compound; system; method; remark; IR intensity per cell summed over both in-plane directions [km/mol]
α-cristobalite SiO2(101) surface with 4.9 single silanol groups per nm²; "band of the Si-O stretch of OH bonded to Hf and Si (mixed with the torsion of OH bonded to Si; 2 modes per cell) at the reacting site before the step Hf-O-H* + ZrCl4 → Hf-O-ZrCl3* + HCl (earlier: HfCl4 binds at O-H and loses Cl as HCl, then H2O replaces the grafted group's Cl with OH, releasing HCl (three times)), 1.6 nm² cell"; PBEsol; "not checked against measurements; rough, from few k-points"; 240